When CdMnSr2O2Se2 (space group Cm) (at the lattice parameters of Sr2MnZnO2Se2) is calculated with r2SCAN, the Γ-point frequency of the computational cell's topmost phonon branch is 618.2 1/cm and the maximum site-projected spin moment is 3.842 μ_B. We ran r2SCAN+rVV10 on Be3HgSe3Te (space group P3m1) and found that its E_form is -0.54 eV/atom. When Rh5Ta3 (space group Cmmm) is calculated with LDA (remark: doubtful: it includes the strain energy of another functional's geometry), the E_form is -0.51 eV/atom. We ran r2SCAN on BeGa2SiN4 (space group I-42m) and found that its hole effective mass (harmonic mean over directions) is 0.560 m0. We ran HISS+SOC on Au4PdSr (space group F-43m) and found that its calculated bandgap energy is 0.00 eV. We ran optPBE-vdW on RhBa2 (space group Fm-3m) and found that its wavenumber of the lowest-lying optical phonon at the Brillouin zone centre (negative if imaginary) is 79.82 1/cm. We ran LDA+U on Heusler YCu2In (space group Fm-3m) (remark: without LO-TO splitting) and found that its top zone-centre optical mode is 198 1/cm. We ran OFR2 on Cu2AlSi2 (space group P-3m1) and found that its electronic density of states near the Fermi level (within about 0.2 eV) is 0.350 states/eV per atom. When Li2TeIBr5 (space group Cm) (+1% uniaxial strain along [100]) is calculated with r2SCAN+D3(BJ) (remark: without LO-TO splitting), the top zone-centre optical mode is 271 1/cm. We ran SevenNet-0+D3(BJ) (machine-learned potential) on Sr2Ca4GeO8 (space group I4/mmm) and found that its E_form is -2.77 eV/atom. We ran PBEsol on CsK2Co3Se6 (space group C2/m) and found that its speed of sound (shear waves, polycrystal) is 2.441 km s⁻¹ and its Debye temperature Θ_D from the average sound velocity is 291.3 K. We ran rVV10 on HfMoS3Te (space group P3m1) (at 4 GPa) and found that its wavenumber of the lowest-lying optical phonon at the Brillouin zone centre (negative if imaginary) is 30.07 1/cm.